Calculated properties

compound; case; theory; remark; core-level shift of N 1s, referenced to N bonded to 2 C and Hf in isolated HfCp(NMe2)3, mean of 3 such atoms [eV]; initial-state part of the N 1s shift relative to N bonded to 2 C and Hf in gaseous HfCp(NMe2)3, a mean over 3 such atoms [eV]; final-state effect in the N 1s core-level binding energy shift with respect to N coordinated to 2 C and Hf in gas-phase (C5H5)Hf(NMe2)3, averaged over 3 such atoms [eV]
monoclinic HfO₂(001) hydroxylated to 7.6 bridged OH groups/nm²; "N atom (in C7H12HfNO; bonded to 2 C and Hf, and to Hf of the surface) of the adsorbed product of the step O-Hf(C5H5)(NMe2)2* + H2O → O-Hf(C5H5)(NMe2)(OH)* + HNMe2 (earlier: HfCp(NMe2)3 binds at O-H and loses NMe2 as HNMe2), coverage 0.95 per nm²"; r2SCAN ΔSCF on r2SCAN+rVV10 geometries; "not checked against measurements; the product may have lower forms"; -0.04; 1.02; -1.06